The band of the symmetric B-H stretch of BH2 bonded to two Ge (one mode per cell) at the reacting site after the step BH3(g) → BH2* + H* (at the two atoms of one dimer (bare Ge and bare Ge)) on clean Si(001)-2×1 (2.4 nm² cell) was studied in GGA-PBEsol (remark: the product may have lower forms), where its wave number (harmonic) equals 2450 1/cm.
Carbon at the silicon position paired with carbon at the nitrogen position in β-silicon nitride (charge 0, Cs symmetry, local vibrational mode: the 3rd highest of 3, in a phonon gap) was studied in HSE06 at r2SCAN's lattice (remark: its lab check passed, but had no case like this; may lie within the host's longitudinal optical band), where its wave number within the harmonic approximation equals 773 1/cm.
Within r2SCAN+rVV10, the band of the skeletal bend at C bonded to C and two O (mixed with the skeletal bend at Hf bonded to seven O; symmetric C-F stretch of CF bonded to C and two F; the higher in wavenumber of 2 such; one mode per cell) at the reacting site after the step OH* + CF3COOH → O2CCF3* + H2O on hydroxylated m-HfO2(-111) with 2.3 terminal and 2.3 bridging OH groups per nm² (cell area 1.3 nm²) (remark: such values missed their lab check in r2SCAN+rVV10; the product may have lower forms) is found to have a wave number (harmonic) of 851 1/cm and a harmonic band position after H → D exchange of 851 1/cm.
Within RPBE at r2SCAN's lattice, a hydrogen interstitial defect paired with fluorine at the oxygen position in low quartz (silicon dioxide) (charge 0, C1 symmetry, local vibrational mode: the 3rd highest of 4, mainly a stretch of Si-F, in a phonon gap) (remark: its lab check passed, but had no case like this) is found to have a wave number within the harmonic approximation of 896 1/cm.